Computed values

SnO2 (P42/mnm) with Mo on 3.12% of the Sn sites (8.6×10²⁰ cm⁻³), periodic array of neutral dopants, at the undoped r2SCAN lattice, no spin-orbit coupling / r²SCAN (remark: not checked against measurements; dopant states pin the Fermi level, so the carrier count is an estimate) / Fermi level relative to the conduction band minimum in the rigid-band model of the undoped host with the same number of electrons: 0.299 eV / density of states at the Fermi energy for a rigid-band model of the pristine host with equal electron density: 4.7e+20 per eV per cm³
interstitial Na in amorphous Ta3N5, charge +1, mean over cells / PBEsol on r²SCAN geometries (remark: not checked against measurements; a learned potential made the glass) / overall barrier to travel 10 Å from the most stable position: 3.65 eV
amorphous InGaZnO4 of low density (5.24 g/cm³), O atom (bonded to 1 In and 2 Zn; to 1 In, 2 Ga and 1 Zn without the defect; 2.73 Å from the defect) at an O vacancy (charge 0; the missing O was bonded to 2 In and 2 Zn; nearest metals In at 1.8 Å, In at 2.2 Å, Zn at 2.5 Å and Zn at 2.6 Å) / r²SCAN (remark: such values missed their lab check; a learned potential made the glass) / ¹⁷O quadrupole coupling constant (C_Q): 4.48 MHz / asymmetry parameter η of the electric field gradient tensor: 0.24
isolated system of one neutral phosphorus atom and one neutral sulfur atom, lowest electronic state found, head-on collision, by centre-of-mass energy / scalar-relativistic MP2 (remark: not checked against measurements) / minimum interatomic separation R_min in a collision at 1000 eV: 0.4233 angstrom / minimum interatomic separation R_min in a collision at 3000 eV: 0.2573 angstrom